{"formula": "4H-SiC", "case": "complex formed by a sulfur atom occupying a carbon lattice site and a boron atom occupying a silicon lattice site (SC–BSi), 4H polytype, charge 0, spin 1/2, on the hexagonal site of C and the hexagonal site of Si, about Cs symmetry, nucleus: Si with 4 C at 1.88 to 1.89 Å, 5.65 Å from the atom with the most spin", "xc": "HSE06", "remark": "the cell is far too small for this state; sensitive to the k-mesh; rough, as it's sensitive to the k-mesh; the isotropic part lacks core polarization", "isotropic hyperfine interaction with the ²⁹Si nucleus [MHz]": -28.1, "anisotropic ²⁹Si hyperfine constant b (A∥ = a + 2b) [MHz]": -0.80}
{"formula": "diamond cubic Si", "case": "complex formed by substitutional sulfur and substitutional bismuth (SSi–BiSi), charge 0, spin 1/2, about Cs symmetry, nucleus: Si with 1 S at 2.33 Å and 3 Si at 2.33 to 2.35 Å, with the most spin, mean of 2 alike", "xc": "PBEsol on HSE06 geometries", "remark": "probably depends on the cell's size; the isotropic part lacks core polarization", "isotropic hyperfine interaction with the ²⁹Si nucleus [MHz]": -17.7, "anisotropic ²⁹Si hyperfine constant b (A∥ = a + 2b) [MHz]": -8.28}